DFT results

HSE06+D3(BJ) gives platinum-site antimony (next to 3 Pt and 3 Te) in Pt₂Te₃ in R3̄m, No. 166 (site fraction 1/16) a density of states within about 0.4 eV of the Fermi level of 0.273 states/eV per atom.
AM05 predicts that the (11-20) surface of Ru2CoAg in P3m1 (8.1 Å film) has a density of states within about 0.2 eV of the Fermi level of 1.149 states/eV per atom, a spin polarisation near the Fermi level of -15.11 % and a largest spin moment on one atom of 1.702 μB.